Calculated properties

[LC-ωPBE-D3(BJ)/SMD//B3LYP-D4] Si-O bond breaking (Ga silicate cluster: Si(OH)3-OGa(OH)2(H2O), etching species: OH⁻, solvent: water), 1 M etchant, 3 more waters treated explicitly, associative channel (remark: this method missed its lab check; the metal has fewer neighbors than in many solids, so may react far more easily than its film; the metal may hold too few waters; forms with a further bridge, which can be much lower, were left out): largest free energy barrier at 25 °C measured from the reactants or any preceding minimum = 99.2 kJ mol⁻¹, decadic logarithm of the Eyring–Polanyi rate per bond in s⁻¹ at 25 °C with etchant at 1 mol dm⁻³ = -4.6
[LC-ωPBE-D3(BJ)/SMD//B3LYP-D4] aqueous oxidation of the Si-Si bond of Si(OH)3-SiH2BH3⁻ (a cluster model of boron-doped silicon) by H2O2, stepwise oxidative pathway, 1 M etchant, 3 added explicit waters (remark: this method missed its lab check; a lower path may exist): largest free energy barrier at 25 °C measured from the reactants or any preceding minimum = 142.8 kJ mol⁻¹, decadic logarithm of the Eyring–Polanyi rate per bond in s⁻¹ at 25 °C with etchant at 1 mol dm⁻³ = -12.2
[r²SCAN-D4/SMD//B3LYP-D4] Si–O bond cleavage by HF in the low-k organosilicate cluster model Si(CH3)(OH)2-OSiH3 in aqueous solution, 1 M etchant, 3 more waters treated explicitly, associative channel (remark: this method missed its lab check): largest free energy barrier at 25 °C measured from the reactants or any preceding minimum = 64.2 kJ mol⁻¹, decadic logarithm of the Eyring–Polanyi rate per bond in s⁻¹ at 25 °C with etchant at 1 mol dm⁻³ = 1.5
[r²SCAN-D4/SMD//B3LYP-D4] the aqueous cleavage of the Si-N bond of Si(OH)3-NH2 (a cluster model of silicon nitride) by water, 1 further explicit water, in pure water, associative path (remark: this method missed its lab check; ωB97M-V's Si-N barriers are far below those from measured etch rates): largest free energy barrier at 25 °C measured from the reactants or any preceding minimum = 47.7 kJ mol⁻¹, log10 of the pseudo-first-order Eyring rate constant per bond in s⁻¹ at 25 °C in pure water = 4.4
[ωB97M-V/SMD//B3LYP-D4] splitting of the silicon model compound Si(SiH3)(OH)2-SiH3 at the Si-Si bond by H3PO4 in water, 3 additional explicit water molecules, 1 M etchant, associative pathway, not the lowest path found (remark: this method missed its lab check): largest free energy barrier at 25 °C measured from the reactants or any preceding minimum = 95.3 kJ mol⁻¹
[ωB97M-V/C-PCM//B3LYP-D4] the aqueous cleavage of the Si-N bond of Si(NH2)2F-NHSiH3 (a cluster model of silicon nitride) by NH2OH (by its O), 3 further explicit waters, etchant at 1 mol/L, associative path (remark: this method missed its lab check; probably overstates the barrier, as another protonated group would leave first; ωB97M-V's Si-N barriers are far below those from measured etch rates): largest free energy barrier at 25 °C measured from the reactants or any preceding minimum = 60.1 kJ mol⁻¹, decadic logarithm of the Eyring–Polanyi rate per bond in s⁻¹ at 25 °C with etchant at 1 mol dm⁻³ = 2.3
[ωB97M-V/SMD//B3LYP-D4] Si–C bond cleavage by HF in the low-k organosilicate cluster model Si(CH3)2(OH)-CH3 in aqueous solution, extra explicit H2O: 3, etchant: 1 mol/L, mechanism: dissociative (remark: this method missed its lab check): largest free energy barrier at 25 °C measured from the reactants or any preceding minimum = 158.0 kJ mol⁻¹, decadic logarithm of the Eyring–Polanyi rate per bond in s⁻¹ at 25 °C with etchant at 1 mol dm⁻³ = -14.9, log10 k_Eyring (second order, per bond, k in L mol⁻¹ s⁻¹, dilute limit, 25 °C) = -14.9
[LC-ωPBE-D3(BJ)/SMD//B3LYP-D4] splitting of the silicon model compound Si(OH)3-SiH3 at the Si-Si bond by NH3 in water, 3 additional explicit water molecules, 1 M etchant, associative pathway, not the lowest path found (remark: this method missed its lab check): largest free energy barrier at 25 °C measured from the reactants or any preceding minimum = 113.7 kJ mol⁻¹
[DLPNO-CCSD(T)/CBS//B3LYP-D4 plus ωB97M-V/SMD solvation] Si–O bond cleavage in Si(NH2)3-OSiH3 (silicon oxynitride cluster model) by H2O in aqueous solution, extra explicit H2O: 3, medium: pure water, path: associative, not the lowest found (remark: this method missed its lab check): largest free energy barrier at 25 °C measured from the reactants or any preceding minimum = 89.2 kJ mol⁻¹
[DLPNO-CCSD(T)/CBS//B3LYP-D4 plus ωB97M-V/SMD solvation] neutral aqueous hydrolysis of the Si-O bond in the HSQ model cluster SiH2(OSiH3)-OSiH3, associative pathway in pure water, 3 extra explicit H2O (remark: this method missed its lab check): largest free energy barrier at 25 °C measured from the reactants or any preceding minimum = 86.8 kJ mol⁻¹, log10 of the pseudo-first-order Eyring rate constant per bond in s⁻¹ at 25 °C in pure water = -2.4
[ωB97M-V/C-PCM//B3LYP-D4] HF-assisted hydrolysis of the Si-F bond of SiH(SiH3)2-F (cluster model of halogen-etched Si) in water, 3 extra explicit H2O, [etchant] = 1 M, direct route, no adduct (remark: this method missed its lab check): largest free energy barrier at 25 °C measured from the reactants or any preceding minimum = 78.7 kJ mol⁻¹, decadic logarithm of the Eyring–Polanyi rate per bond in s⁻¹ at 25 °C with etchant at 1 mol dm⁻³ = -1.0
[ωB97M-V/C-PCM//B3LYP-D4] aqueous-phase reaction of H2O with Ge(GeH3)(OH)2-GeH3 (Ge cluster model) that breaks the Ge-Ge bond, associative pathway in pure water, 3 extra explicit H2O (remark: this method missed its lab check; ωB97M-V's barriers for Ge and SiGe are far above those from measured etch rates): largest free energy barrier at 25 °C measured from the reactants or any preceding minimum = 140.0 kJ mol⁻¹, log10 of the pseudo-first-order Eyring rate constant per bond in s⁻¹ at 25 °C in pure water = -11.7
[ωB97M-V/SMD//B3LYP-D4] water-induced Zr–O bond scission in aqueous ZrF3-OZr(OH)3 (a molecular model of ZrO2), microsolvated by 3 additional waters, hydrolysis in pure water (remark: this method missed its lab check; the metal has fewer neighbors than in many solids, so may react far more easily than its film; the metal may hold too few waters; ωB97M-V's barriers on metals are below measured ones; forms with a further bridge, which can be much lower, were left out): largest free energy barrier at 25 °C measured from the reactants or any preceding minimum = 44.5 kJ mol⁻¹, log10 of the pseudo-first-order Eyring rate constant per bond in s⁻¹ at 25 °C in pure water = 5.0
[ωB97M-V/C-PCM//B3LYP-D4] the aqueous oxidation of the Si-Ge bond of SiH3-GeH3 (a cluster model of SiGe) by HO2⁻, 3 further explicit waters, etchant at 1 mol/L, multistep oxidation (remark: this method missed its lab check; ωB97M-V's barriers for Ge and SiGe are far above those from measured etch rates): largest free energy barrier at 25 °C measured from the reactants or any preceding minimum = 40.4 kJ mol⁻¹, decadic logarithm of the Eyring–Polanyi rate per bond in s⁻¹ at 25 °C with etchant at 1 mol dm⁻³ = 5.7
[r²SCAN-D4/SMD//B3LYP-D4] aqueous cleavage of the In-O bond of In(OH)2(H2O)-OGa(OH)2(H2O) (a cluster model of an oxide of In, Ga, Zn or Sn, such as IGZO or ITO) by oxalic acid, microsolvated by 3 extra waters, 1 mol/L etchant, metal binds the entering ligand first (remark: this method missed its lab check; the metal has fewer neighbors than in many solids, so may react far more easily than its film; the metal may hold too few waters; ωB97M-V's barriers on metals are below measured ones; forms with a further bridge, which can be much lower, were left out): largest free energy barrier at 25 °C measured from the reactants or any preceding minimum = 69.2 kJ mol⁻¹, decadic logarithm of the Eyring–Polanyi rate per bond in s⁻¹ at 25 °C with etchant at 1 mol dm⁻³ = 0.7
[ωB97M-V/SMD//B3LYP-D4] silicon–hydrogen bond cleavage by the HF2⁻ ion in water for silicon modeled as a SiH(SiH3)2-H cluster, 1 further explicit water, etchant at 1 mol/L, associative path (remark: this method missed its lab check; B3LYP-D4 and ωB97M-V disagree, so the saddle may be misplaced; with so few waters the separated reactants lie too high, so the etchant seems too reactive): largest free energy barrier at 25 °C measured from the reactants or any preceding minimum = 83.5 kJ mol⁻¹, decadic logarithm of the Eyring–Polanyi rate per bond in s⁻¹ at 25 °C with etchant at 1 mol dm⁻³ = -1.8, log10 k_Eyring (second order, per bond, k in L mol⁻¹ s⁻¹, dilute limit, 25 °C) = -1.8